First-principles data

- Y$_2$ZnO$_4$ (C2/m), (001) facet, top layer O, then Y, from the bulk band edges: HSE06 electron affinity χ 2.4 eV
- Li$_3$SrMnN$_3$ (R$\bar{3}$), (0001) facet, top layer 3 Li, then 3 N, from the bulk band edges: HSE06 electron affinity χ 0.7 eV
- calcium scandium oxide (CaSc$_2$O$_4$) (Pnma), (100) facet, top layer Ca, then O, from the bulk band edges: HSE06 electron affinity χ 0.2 eV
- zirconium orthogermanate (ZrGeO$_4$) (I4$_1$/amd), (100) facet, top layer O, then ZrGeO$_2$, from the bulk band edges: HSE06 electron affinity χ 2.6 eV
- TaS$_4$ (C2/c), (010) facet, top layer S, then 2 S, from the bulk band edges: r2SCAN+rVV10 electron affinity χ 3.6 eV
- barium hexahydroxocuprate(II) (Ba2Cu(OH)6) (P21/c), (001) facet, top layer half a layer of H, then O, from the bulk band edges: HSE06 electron affinity χ 0.9 eV
- La$_{15}$GdO$_{24}$ (C2), (110) facet, top layer La$_3$O$_4$, then LaO$_2$, from the bulk band edges: r²SCAN electron affinity χ 0.5 eV
- LaPdSbO$_6$ (P$\bar{3}$1c), (10$\bar{1}$0) facet, top layer a half-occupied layer of La$_2$O$_4$, then PdSb, from the bulk band edges: HSE06 electron affinity χ 3.4 eV
- KDy(CO$_3$)$_2$ (C2/c), (11$\bar{1}$) facet, top layer O (out of CO$_2$), then CO (out of CO$_2$) and K, from the bulk band edges: r²SCAN (remark: 4f levels left out) electron affinity χ 1.8 eV
- CaVO2 (R-3m), (21-34) surface, ending in CaVO2 over CaVO2, from the bulk band edges: HSE06 electron affinity χ -0.6 eV
- Ruddlesden-Popper SrLa$_2$Al$_2$O$_7$, (103) facet, top layer a half-occupied layer of Sr, then O, from the bulk band edges: r²SCAN electron affinity χ 1.4 eV
- YScO3 (Ibca), (011) surface, ending in O over YO, from the bulk band edges: r²SCAN electron affinity χ 1.0 eV
- UTe4Br5 (P-1), (010) surface, ending in Br over Br, Br and Br, from the bulk band edges: r2SCAN+rVV10 electron affinity χ 5.0 eV
- Ca$_2$W$_3$O$_8$ (Cm), (22$\bar{3}$) facet, top layer Ca$_2$WO$_4$ (out of Ca$_2$W$_3$O$_8$), then Ca$_2$W$_3$O$_8$, from the bulk band edges: r2SCAN+U electron affinity χ 2.1 eV
- skippenite (Bi$_2$TeSe$_2$), (0001) facet, top layer Se, then Bi, from the bulk band edges: r2SCAN+rVV10 electron affinity χ 4.8 eV
- Rb8ZrMo6O24 (C2/m), (010) surface, ending in 2 O over Rb2O2, from the bulk band edges: r²SCAN electron affinity χ 2.8 eV
- ordered GaSb$_{0.5}$As$_{0.5}$ (I$\bar{4}$2d), (001) facet, top layer a half-occupied layer of Ga, then SbAs, from the bulk band edges: HSE06 electron affinity χ 3.6 eV
- potassium tetrafluorocuprate(II) (K$_2$CuF$_4$) (Cmce), (110) facet, top layer F, then KF, from the bulk band edges: r²SCAN electron affinity χ 4.0 eV
- Zn2GeO4 (R-3), (10-11) surface, ending in O over Zn, Ge, O, Zn (out of ZnO) and 2 O, from the bulk band edges: HSE06 electron affinity χ 4.6 eV
- NASICON-type MnTi$_4$(PO$_4$)$_6$, (0001) facet, top layer Ti, then 3 O, from the bulk band edges: HSE06 electron affinity χ 5.0 eV
- stannous oxide (SnO) (Cmce), (110) facet, top layer O, then Sn, pattern: 1 of 2 that end so, from the bulk band edges: HSE06 electron affinity χ 3.2 eV; vs lab value: SnO (P4/nmm): electron affinity 3.8 eV (printed film about 4 nm thick, UPS)
- K$_2$AuBi (Cmcm), (100) facet, top layer K, then AuBi, from the bulk band edges: r2SCAN+rVV10 electron affinity χ 0.8 eV
- AuAlSe$_2$ (P4$_2$/m), (211) facet, top layer Al, then Se, from the bulk band edges: r2SCAN+rVV10 electron affinity χ 3.4 eV
- Li$_2$CoGeS$_4$ (Pc), (011) facet, top layer a half-occupied layer of Li, then LiS, from the bulk band edges: HSE06 electron affinity χ 3.5 eV
- CaSiTeO6 (P312), (11-22) surface, ending in O over O, from the bulk band edges: HSE06 electron affinity χ 3.5 eV
- CuSbS$_3$ (R$\bar{3}$), (01$\bar{1}$2) facet, top layer S, then Sb, from the bulk band edges: r2SCAN+rVV10 electron affinity χ 5.1 eV
- copper(II) hexafluorozirconate (CuZrF$_6$) (P$\bar{1}$), (111) facet, top layer F, then 2 F, from the bulk band edges: r²SCAN electron affinity χ 6.1 eV
- TiO(SO$_4$)·H$_2$O (P2$_1$2$_1$2$_1$), (101) facet, top layer a half-occupied layer of O, then 2 O and O, from the bulk band edges: r²SCAN electron affinity χ 5.2 eV
- ordered Sr$_{0.5}$Ca$_{0.5}$Te (R$\bar{3}$m), (21$\bar{3}$4) facet, top layer SrCaTe$_2$, then SrCaTe$_2$, from the bulk band edges: r2SCAN+rVV10 electron affinity χ 2.7 eV
- CdI2-type vanadium(II) iodide, (10$\bar{1}$3) facet, top layer I, then I, V and I, from the bulk band edges: HSE06 electron affinity χ 3.0 eV
- melilite-type Ba$_2$ZnGe$_2$O$_7$, (110) facet, top layer GeO, then 2 O, from the bulk band edges: r²SCAN electron affinity χ 3.1 eV
- Al$_2$TeSe$_4$ (I4/m), (100) facet, top layer 2 Se, then Al$_2$Te, from the bulk band edges: r2SCAN+rVV10 electron affinity χ 4.5 eV